formula	symmetry	theory	remark	volume [Å³/atom]
In2Ga2BAs5	I-4m2, no. 119	HISS	-	22
BaSrLaRuO6	R3	GAM	not the ground state	16
Sc2AgGa	P4/mmm, no. 123	PBEsol	-	19
InGa3N4	P3m1, no. 156	PET-MAD-S 1.6 (machine-learned potential)	-	12